First-principles data

Task: estimate the DFT (r2SCAN) result for GaMnZr (space group #74).
Answer: interband imaginary permittivity ε″ at 0.5 eV 61, interband imaginary permittivity ε″ at 0.75 eV 44, interband imaginary permittivity ε″ at 1 eV 31, interband imaginary permittivity ε″ at 1.25 eV 24, interband imaginary permittivity ε″ at 1.5 eV 21 and interband imaginary permittivity ε″ at 2 eV 18

Q: What does DFT (r2SCAN) give for TiV5Mo2 (space group I4/mmm)?
A: The λ_dip (reflectance) is 440 nm and the reflectivity at the bottom of the spectral dip is 52 %.